Q: What does rev-vdW-DF2 give for the (100) surface plane of IrBiSb (P21/c) (6.1 Å thick film) (remark: doubtful: it includes the strain energy of another functional's geometry)?
A: The surface energy is 1.0 J/m2.

Task: estimate the DFT (PBEsol) result for TaNb8 (I4/mmm).
Answer: bulk modulus 185 GPa

Q: What does DFT-LDA give for the (11-20) surface plane of Au2SbTe (R-3m) (8.1 Å thick film) (remark: doubtful)?
A: The density of states within about 0.2 eV of the Fermi level is 0.517 states/eV per atom.

Task: estimate the DFT-LDA result for N on the O site in KRhO2 (R-3m) (with 25% nitrogen) (remark: doubtful).
Answer: computed widest gap near the Fermi level 0.917 eV

Task: estimate the HSE06 hybrid DFT result for a neutral Y vacancy (next to 4 Se and 2 Te) in Y2TeSe (P4mm) (32-atom host supercell).
Answer: density of states within about 0.4 eV of the Fermi level 0.413 states/eV per atom

Task: estimate the HSE06 hybrid DFT result for the (10-10) surface plane of MgZn5Se4Te2 (P31m) (6.2 Å thick film).
Answer: computed smallest direct gap 3.323 eV

Task: estimate the DFT-LDA result for La2Ga2Sn (P4/mbm).
Answer: density of states within about 0.4 eV of the Fermi level 0.592 states/eV per atom

Q: What does DFT (PBEsol) give for the (10-10) surface of Y3CuGa2Al3 (P-62m) (12.0 Å film)?
A: The density of states within about 0.2 eV of the Fermi level is 0.465 states/eV per atom.

Q: What does r2SCAN+rVV10 give for Sb on the Zn site in Rb3ZnH5 (I4/mcm) (substitution level 1/4)?
A: The net spin moment of the cell is 1 μB and the largest spin moment on one atom is 0.232 μB.

Q: What does HSE06 hybrid DFT give for the (11-20) surface plane of La2NiZnO6 (R-3) (11.0 Å thick film)?
A: The computed smallest direct gap is 1.934 eV.

Task: estimate the HISS result for a neutral In vacancy in Ag9In2Ga (P4/mmm) (24-atom host supercell).
Answer: density of states within about 0.4 eV of the Fermi level 0.255 states/eV per atom

Task: estimate the DFT (PBEsol) result for a neutral Ni vacancy (site 4 of 5) in TaNi14Zn (P4/mmm) (32-atom host supercell).
Answer: mean outward shift of the defect site's first shell of neighbours -0.032 Å and largest shift of a host atom 0.128 Å